Simulation summary

[r²SCAN] amorphous phase of InGaZnO4 (3 K/ps quench), In atom (bonded to 5 O and 1 H; to 6 O without the defect; 2.04 Å from the defect) at an O vacancy holding one H (charge +1; as H on metal; the missing O was bonded to 3 In; nearest metals In at 1.9 Å, In at 2.2 Å, In at 2.3 Å, Ga at 2.9 Å and Ga at 3.5 Å) (remark: not checked against measurements; a learned potential made the glass; without the cell's charged background, about 0.2 eV higher per unit of positive charge; with the core hole its sign may differ): initial-state In 1s binding energy relative to the average for indium in the defect-free film = 0.69 eV, In 1s binding energy shift without final-state effects, relative to the same atom in the absence of the defect = 0.57 eV